According to PBEsol (partly with r²SCAN force constants) + T-matrix and Boltzmann transport, an Au atom occupying a C lattice site in zinc-blende SiC (1E20 defects/cc, defect charge +3, free-carrier scattering off) (remark: the same calculation in r2SCAN missed its lab check on dopants that give free carriers; the defect's scattering is probably a little low; from a small supercell, whose images affect the defect strongly) has a reduction of the lattice thermal conductivity at 300 K of 69 % and an added thermal resistivity at 300 K of 4.6 m K/kW.